## CaIPZn (R3m, no. 160)
HSE06@PBE results
calculated largest E$_{g}$ near the Fermi energy: 2.502 eV
calculated gap between the highest occupied and lowest unoccupied levels: 2.502 eV

## Cu2ScGaO4 (P-3m1)
HSE06 results
calculated largest E$_{g}$ near the Fermi energy: 2.361 eV
calculated gap between the highest occupied and lowest unoccupied levels: 2.361 eV

## strontium magnesium antimonide (SrMg$_{2}$Sb$_{2}$) (P$\bar{3}$m1, no. 164), substitutional Cd impurity at the Mg site, 1 out of 12
PBEsol results
calculated largest E$_{g}$ near the Fermi energy: 0.822 eV
calculated gap between the highest occupied and lowest unoccupied levels: 0.822 eV

## Al5As4Sb (I-4), Si substituting for Sb, 1 in 4
PBE results
calculated largest E$_{g}$ near the Fermi energy: 1.310 eV
calculated gap between the highest occupied and lowest unoccupied levels: 0.000 eV